DFT results

GGA-PBE gives ordered Hf$_{0.5}$Zr$_{0.5}$O$_{2}$ in #115 ((001) biaxial strain, ε = +0.8%) a m$_{e}$* of 0.86 m₀.